First-principles data

With the relaxation of a second structure type (r²SCAN+rVV10), we obtain for chalcopyrite As2CdGe a calculated change of the functional's gap to the α-NaFeO2-type form of -0.16 eV and a change of volume to the α-NaFeO2-type form of -18.2 %.

With r²SCANh, we obtain for monoclinic AsCu3S2Se2 (C2) a net magnetic moment of 0.00 μB per atom.

With r²SCAN+U, we obtain for delafossite CuO2Y (R-3m) a net magnetic moment of 0.00 μB per atom.

With r²SCAN+rVV10, we obtain for the (201) surface of CaRh2O4 (Pnma) a surface energy of 2.15 J/m².

With DFT-HSE06, we obtain for monoclinic CsLiSO3·2H2O (Cm) a calculated band gap of 6.05 eV.

Calculations on cubic GaMn2V (100) (Fm-3m) with DFT-r2SCAN yield a surface energy of 1.77 J/m².

With the RPA on formation and cohesion (on r²SCAN's orbitals), we obtain for Ba2O(OH)2 (C2/m) a formation energy by the RPA of -2.16 eV per atom and a cohesive energy by the RPA of 4.39 eV per atom.

Calculations on trigonal SiSnTe3 (P-31m) with DFT-r2SCAN yield a formation energy of -0.19 eV per atom.

Calculations on As2TeSe2 (C2/m) with DFT-r2SCAN yield a calculated band gap of 0.83 eV. As measured, As2TeSe2 (amorphous) has an optical gap of 1.01 eV (optical absorption edge).

With DFT-r2SCAN, we obtain for CaGa2SnN4 (I-42m) a net magnetic moment of 0.00 μB per atom.

With RPBE against the same mixture relaxed again, we obtain for monoclinic BeCuGaSe3 (Cm) (compare: mixture) an energy in RPBE above the mixture of its competing phases of 31 meV per atom.

With DFT-r2SCAN, we obtain for tetragonal Ag2Au3 (001) (P4/m) a surface energy of 1.06 J/m².

Calculations on tetragonal F4IK (I4/mcm) with diffusion Monte Carlo on cohesion (with LDA's fixed nodes, against r²SCAN) yield a correction by diffusion Monte Carlo to the cohesive energy of -0.10 eV per atom.

Calculations on triclinic FeO3Ti (P-1) with r²SCAN+U yield a density of 4.74 g/cm³ and an energy above competing phases of -15 meV/atom. In the lab, FeO3Ti (ilmenite, R-3) shows a density of 4.79 g/cm³ (given as relative density).

Calculations on rhombohedral O3ScV (R-3) with DFT-HSE06 yield a formation energy of -3.21 eV per atom.

With DFT-HSE06, we obtain for rhombohedral InScTe3 (R3m) a calculated band gap of 1.22 eV.